Q: What does r2SCAN give for Nb5As4 (I4/m)?
A: The real part of the relative permittivity at 633 nm is 2.8 and the absorptive part ε$_2$ of the complex permittivity for 633 nm light is 19.

Q: What does r2SCAN+rVV10 give for K$_3$Ag$_2$SnCl$_9$ (P$\bar{3}$m1, trigonal)?
A: The real part of the relative permittivity at 633 nm is 3.4 and the absorptive part ε$_2$ of the complex permittivity for 633 nm light is 1.4.

Q: What does r2SCAN give for La$_6$RuRhIn$_2$ (R$\bar{3}$, rhombohedral)?
A: The real part of the relative permittivity at 633 nm is -3.8 and the absorptive part ε$_2$ of the complex permittivity for 633 nm light is 22.

Task: estimate the r2SCAN result for Zr6ZnAl (P4/mmm).
Answer: real part of the relative permittivity at 633 nm -3.4 and absorptive part ε$_2$ of the complex permittivity for 633 nm light 23